Calculated properties

LaPdAu4 (No. 187); r²SCAN; electrons per atom (filled shells, La 5d) 2.0; band centre from the Fermi level (filled shells, La 5d) -3.29 eV; electrons per atom (filled shells, La 4f) 0.2; band centre from the Fermi level (filled shells, La 4f) -2.68 eV; electrons per atom (filled shells, Pd 4d) 9.4; band centre from the Fermi level (filled shells, Pd 4d) -2.80 eV